Simulation summary

Q: What does DFT-PBEsol give for 2H-barium manganite in P63/mmc (remark: not the ground state)?
A: The formation energy is -2.35 eV per atom.

Task: estimate the rSCAN result for AgSi3 in P-6m2 (remark: doubtful: it includes the strain energy of another functional's geometry).
Answer: formation energy 0.63 eV per atom

Q: What does PBEsol+D3(BJ) give for trigonal In3P2As in P3m1?
A: The formation energy is -0.15 eV per atom.

Task: estimate the DFT-PBE result for tetragonal HfMoO5 in I4mm.
Answer: formation energy -2.44 eV per atom

Q: What does DFT-PBE give for Tm5NiPb3 in P63/mcm?
A: The formation energy is -0.50 eV per atom.

Q: What does DFT-r2SCAN give for tetragonal HfZr3O8 in P-4m2 (remark: doubtful: it includes the strain energy of another functional's geometry)?
A: The formation energy is -3.71 eV per atom.

Q: What does DFT-PBE give for Hg4SSeTe2 in Pmm2 (remark: doubtful)?
A: The formation energy is 0.00 eV per atom.

Q: What does DFT-PBEsol give for tetragonal Fe5Co4Mn in P4/mmm?
A: The formation energy is 0.01 eV per atom.

Task: estimate the PET-OMat-S (machine-learned potential) result for tetragonal IrNi2Cu2 in I4/mmm.
Answer: formation energy 0.14 eV per atom

Task: estimate the PET-MAD-S 1.6 (machine-learned potential) result for orthorhombic Zr2SiPb in Pmn21.
Answer: formation energy -0.48 eV per atom

Q: What does DFT-PBEsol give for In2Al2P3Bi in Pm?
A: The formation energy is -0.14 eV per atom.

Q: What does SevenNet-l3i5 (machine-learned potential) give for ZnSnAs2 in P-4m2?
A: The formation energy is -0.19 eV per atom.
Measurements on ZnSnAs2 (I-42d) find a formation enthalpy of -58.6 kJ/mol.

Task: estimate the DFT-r2SCAN result for cubic CaLaTa2O6 in Fm-3m.
Answer: formation energy -2.98 eV per atom

Task: estimate the DFT-PBEsol result for tetragonal Ti6ZnAlC2 in P4/mmm.
Answer: formation energy -0.60 eV per atom

Q: What does DFT-PBE give for W2Re2S7Se in P3m1 (remark: doubtful: it includes the strain energy of another functional's geometry)?
A: The formation energy is -0.54 eV per atom.

Task: estimate the DFT-r2SCAN result for monoclinic Mg5Zn2O7 in C2/m.
Answer: formation energy -2.56 eV per atom

Q: What does DFT-PBEsol give for monoclinic Hf2ZrTiO8 in P2 (remark: doubtful: it includes the strain energy of another functional's geometry)?
A: The formation energy is -3.45 eV per atom.

Task: estimate the DFT-PBE result for Au2SnS3 in Cc.
Answer: formation energy -0.20 eV per atom

Task: estimate the revPBE result for tetragonal PdFe2CoNi8 in P4/mmm (remark: doubtful: it includes the strain energy of another functional's geometry).
Answer: formation energy -0.04 eV per atom

Q: What does DFT-PBE give for rhombohedral Cu3CoN in R3m?
A: The formation energy is 0.47 eV per atom.

Q: What does DFT-PBE give for orthorhombic BST50 in Amm2?
A: The formation energy is -3.13 eV per atom.

Q: What does DFT-PBEsol give for hR6-calcium disilicide (relaxed from R-3m polymorph 2)?
A: The formation energy is -0.42 eV per atom.
When CaSi2 (R-3m) is measured, the formation enthalpy is -151 kJ/mol (C12, 298 K).

Task: estimate the DFT-PBEsol result for ScAlN2 in P4/mmm.
Answer: formation energy -1.54 eV per atom

Q: What does DFT-PBEsol give for ReFePt4Ga2 in R-3m (remark: doubtful)?
A: The formation energy is -0.07 eV per atom.